{"formula": "carbon (C)", "sg": "Fd-3m", "case": "As–vacancy pair (As_C–V_C), in its lowest form at each charge", "xc": "r2SCAN meta-GGA", "relaxation volume in charge state -1 with the Fermi level at the valence band maximum [Å³]": 5.1, "defect relaxation volume in charge state -1 at E_F = E_CBM [Å³]": 4.3, "gradient of formation energy against tensile biaxial strain, (001) plane, charge -1, p-type limit (E_F at VBM) [meV/%]": -256, "strain derivative of the defect formation energy for uniaxial stress along [110] (tensile strain positive), charge state -1, E_F at the VBM, minimum over defect orientations [meV/%]": -300, "upper limit over orientations of the formation energy vs. tensile strain slope, uniaxial stress along [110], charge -1, Fermi energy at the valence band edge [meV/%]": 47}
{"formula": "θ-copper dialuminide", "sg": "I4/mcm", "case": "Li replacing Cu", "xc": "DFT (PBEsol)", "remark": "not checked against measurements", "Ω_rel [Å³]": 1.8, "biaxial strain coefficient of the formation energy, (001) plane, tensile strain positive [meV/%]": -27, "formation energy change per unit tensile strain under [100] uniaxial stress [meV/%]": -9}
{"formula": "alpha-alumina", "case": "N-Cu pair (N_O–Cu_i), in its lowest form at each charge", "xc": "r2SCAN meta-GGA", "remark": "not checked against measurements", "relaxation volume ΔV_rel of the 0 charge state [Å³]": 12.7, "dE_f/dε for biaxial strain in the (001) plane, tension positive, q = 0 [meV/%]": -225, "minimum ∂E_form/∂ε over orientations, uniaxial tension along [100] with lateral relaxation, charge state 0 [meV/%]": -93, "highest slope of formation energy vs. tensile strain among defect orientations, uniaxial stress along [100], charge 0 [meV/%]": -72}
{"formula": "CaF2-type cobalt disilicide", "case": "Ir replacing Co", "xc": "DFT (PBEsol)", "remark": "not checked against measurements", "Ω_rel [Å³]": 8.0, "biaxial strain coefficient of the formation energy, (001) plane, tensile strain positive [meV/%]": -75, "formation energy change per unit tensile strain under [100] uniaxial stress [meV/%]": -23}
{"formula": "B2 nickel monoaluminide", "sg": "Pm-3m", "case": "Hf replacing Al", "xc": "DFT (PBEsol)", "remark": "not checked against measurements", "Ω_rel [Å³]": 8.8, "biaxial strain coefficient of the formation energy, (001) plane, tensile strain positive [meV/%]": -66, "formation energy change per unit tensile strain under [100] uniaxial stress [meV/%]": -20}
{"formula": "niobium (Nb)", "sg": "Im-3m", "case": "Mn–vacancy pair (Mn_Nb–V_Nb), in the lowest form on its migration path", "xc": "RPBE", "remark": "the same calculation in PBEsol missed its lab check", "Ω_rel [Å³]": -15.8}
{"formula": "aluminum (Al)", "sg": "Fm-3m", "case": "interstitial B (B_i) diffusion, at the highest saddle for diffusion in three dimensions, B next to 6 Al", "xc": "r2SCAN meta-GGA", "remark": "rough, from a coarse k-mesh", "Ω_rel [Å³]": 12.3}
{"formula": "tungsten disilicide (WSi2)", "sg": "I4/mmm", "case": "N interstitial defect", "xc": "r2SCAN meta-GGA", "relaxation volume in a 225-site supercell [Å³]": 10.5, "nearest defect atom–Si distance [Å]": 1.76, "Bader charge of the N defect atom [e]": -2.20}